PtSnS2Te2 (Cm, monoclinic), neutral vacancy on the Pt sublattice, calculated in a cell of 24 atoms / GGA-PBEsol / mean radial displacement of the defect's first coordination shell (positive outward): -0.122 Å / largest host-atom relaxation distance: 2.062 Å
LiAgTa2O6 (R3), neutral Ag vacancy, 40-atom cell / GGA-PBE / mean radial displacement of the defect's first coordination shell (positive outward): -0.014 Å / largest host-atom relaxation distance: 0.112 Å
Sn3SiC4 (P-43m), neutral Sn-on-Si antisite, 32-atom cell / DFT-LDA / mean radial displacement of the defect's first coordination shell (positive outward): 0.227 Å / largest host-atom relaxation distance: 0.227 Å
PdK2C2 (P-3m1, trigonal), neutral vacancy on the Pd sublattice, calculated in a cell of 30 atoms / DFT-LDA / mean radial displacement of the defect's first coordination shell (positive outward): 0.006 Å / largest host-atom relaxation distance: 0.101 Å
In3AlO6 (R3), neutral In vacancy (site 2 of 3), 40-atom cell / GGA-PBE / mean radial displacement of the defect's first coordination shell (positive outward): 0.150 Å / largest host-atom relaxation distance: 0.342 Å
Sn3Si2 (Cm, monoclinic), neutral vacancy on the Sn sublattice (site 3 of 6), calculated in a cell of 30 atoms / r²SCAN / mean radial displacement of the defect's first coordination shell (positive outward): -0.643 Å / largest host-atom relaxation distance: 2.223 Å
Al2PAs (R3m, rhombohedral), neutral vacancy on the As sublattice, calculated in a cell of 28 atoms / GGA-PBEsol / mean radial displacement of the defect's first coordination shell (positive outward): -0.284 Å / largest host-atom relaxation distance: 0.376 Å
monoclinic Ga2O3, neutral vacancy on the Ga sublattice (4-fold site), calculated in a cell of 30 atoms / GGA-PBEsol / mean radial displacement of the defect's first coordination shell (positive outward): 0.055 Å / largest host-atom relaxation distance: 0.143 Å